Calculated properties

compound  space group  case  functional  remark  result  lab value
Li4V4Os4SnPb3  P-43m  -  DFT-r2SCAN  -  ΔHf 0.00 eV atom⁻¹  -
ordered In0.2Al0.8As0.6Sb0.4  No. 44  -  PET-OMAD-S (machine-learned potential)  without LO-TO splitting  ω_max(Γ) 350 cm-1  -
palladium platinum nickel silicide (PdPtNi2Si4)  No. 6  -  DFT-r2SCAN  -  ΔHf -0.53 eV atom⁻¹  -
Nb2MoRu intermetallic  No. 225  -  HISS  -  electronic density of states near the Fermi level (within about 0.4 eV) 0.254 states/eV per atom  -
Bi2Ge2O7  C2/m  (110) surface, 17.0 Å film  DFT-r2SCAN  -  surface energy per unit area 0.48 J m-2  -
Mo4SSe2Te5  P3m1  -  HISS  -  calculated maximum bandgap in the neighbourhood of the Fermi energy 0.395 eV; calculated energy of the lowest unoccupied state relative to the highest occupied state 0.395 eV  -
tungsten titanium molybdenum sulfide (WTiMo2S8)  No. 25  -  OFR2  -  electronic density of states near the Fermi level (within about 0.4 eV) 0.296 states/eV per atom  -
SrMg2InSn  I4mm  (100) surface, 7.0 Å film  HISS  -  calculated electronic band gap 0.00 eV  -
Ir2Co3 intermetallic  No. 139  -  DFT-r2SCAN  doubtful; without LO-TO splitting  ω_max(Γ) 232 cm-1  -
CaBi2F8  I4/mmm  -  SevenNet-0 (machine-learned potential)  -  minimum optical phonon frequency ω_min at the Γ point (imaginary modes negative) 66.45 cm-1  -
Ti6Rh8NiPd intermetallic  No. 139  -  DFT-r2SCAN  -  mixing enthalpy with respect to P4/mmm Ti3Rh4Pd and P4/mmm Ti3Rh4Ni -2.899 meV per atom  -
Ga2GeTe  No. 122  -  PET-MAD-S 1.6 (machine-learned potential)  -  arithmetic mean of the Voigt and Reuss shear moduli 29.47 GPa; modulus of elasticity (Hill average) 74.91 GPa; stiffness matrix element C11 80.87 GPa; stiffness matrix element C12 40.47 GPa; stiffness matrix element C13 41.20 GPa; stiffness matrix element C33 82.86 GPa  -
sodium mercury bismuth fluoride (NaHgBiF6)  No. 143  neutral native F interstitial (F_i), calculated in a cell of 27 atoms  DFT-PBEsol  -  net spin magnetisation per cell 1 μ_B; largest single-site spin moment (m_max) 0.555 μ_B  -
lanthanum indium germanide (La3In2Ge)  -  (10-10)-oriented slab, film thickness ~9 Å, plane indexed on the ordered lattice  DFT-r2SCAN  -  E_vac − EF 3.06 eV  -
La5PtZn4 intermetallic  No. 123  (101)-oriented surface, 14.5 Å slab  optB88-vdW  doubtful: it includes the strain energy of another functional's geometry  surface energy per unit area 1.09 J m-2  -
NbWMo4 intermetallic  No. 35  (010)-oriented surface, 6.7 Å slab  DFT-HSE06  -  electronic density of states near the Fermi level (within about 0.2 eV) 0.662 states/eV per atom  -
ordered Ba0.5Sr0.5Bi2O6  No. 12  -  DFT-PBEsol  -  calculated electronic band gap 1.33 eV  -
iron palladium aluminum boride (Fe2PdAl2B2)  No. 65  (100)-oriented surface, 7.2 Å slab  r2SCAN+rVV10  -  magnetic moment per atom 0.53 μB/atom  -
Fe6Ga2Al  C2/m  neutral Al-on-Fe antisite (next to 1 Al, 9 Fe and 4 Ga), 27-atom cell  DFT-PBEsol  -  electronic density of states near the Fermi level (within about 0.4 eV) 0.696 states/eV per atom; spin polarisation near the Fermi level -27.06 %; net spin magnetisation per cell 36.06 μ_B; largest single-site spin moment (m_max) 2.332 μ_B  -
CoAu8 intermetallic  No. 139  -  DFT-PBEsol  not the ground state  atomic volume 16.4 Å³ per atom  -
mercury sulfide (HgS)  No. 36  -  DFT (LDA)  -  calculated electronic band gap 0.00 eV  HgS (hexagonal, P3121): band gap = 2.0 eV (300 K)
Pt3Ag5  P4/mmm  (110) surface, 7.9 Å film  DFT-PBEsol  -  E_vac − EF 4.77 eV  -
YAg8  I4/mmm  (110) surface, 12.4 Å film  DFT-PBEsol  -  surface energy per unit area 1.03 J m-2  -
B2 RuAl  -  As-for-Ru substitution (As_Ru), As doping level: 12.5%  DFT-PBEsol  doubtful  electronic density of states near the Fermi level (within about 0.4 eV) 0.568 states/eV per atom  -